La<sub>3</sub>SbN<sub>2</sub> in Pmmn; DFT-r2SCAN; mass density 6.37 g cm⁻³; energy relative to competing phases 13 meV atom⁻¹; cohesive energy per atom 5.54 eV per atom
Li-Pd-Tl compound LiPdTl4 in I4/mcm; DFT-r2SCAN; smallest principal plasma frequency 4.97 eV; largest plasma energy ħω_p along any direction 5.06 eV; plasma frequency ω<sub>p</sub> along a 4.97 eV; plasma frequency ω<sub>p</sub> along b 4.97 eV; Drude plasma frequency for E ∥ c 5.06 eV; root-mean-square band velocity at E<sub>F</sub> 8.08 10⁵ m/s